Pd4Au4Ag, (100)-oriented film, around 8 Å in thickness, indices relative to the ordered structure's axes by PBEsol -> unit-cell parameter a 3.994 Å, b lattice parameter 8.439 Å, average distance from each atom to its closest neighbor 2.747 Å, thickness between the outermost atoms 6.988 Å
trigonal MgSc3In2 (space group P-3m1, no. 164) by r²SCAN -> unit-cell parameter a 5.013 Å, cell length c 12.31 Å, volumetric mass density 4.819 g/cm^3, average distance from each atom to its closest neighbor 3.030 Å, min. internuclear distance 2.990 Å
tetragonal Rb5AgO2Te (space group P4/mmm, no. 123), Cd_Ag center, 1 of 4 replaced by r²SCAN -> unit-cell parameter a 5.678 Å, cell length c 9.657 Å, mean distance between the dopant and its 2 nearest neighbours 1.995 Å, atomic volume change ΔΩ/Ω_0 1.341 %
Hf3Cu2Al7 (space group C2/m) by r²SCAN -> unit-cell parameter a 9.082 Å, b lattice parameter 5.244 Å, cell length c 8.636 Å